Simulation summary

DFT (PBEsol) run on Ta2PdS6, sheet finished: work function φ = 5.5 eV
vdW-DF-cx run on δ′-NNb (P6₃/mmc) (remark: doubtful: it includes the strain energy of another functional's geometry) finished: E_form = -1.6 eV per atom; vs measured: NNb (hexagonal): formation enthalpy -56.8 kcal/mol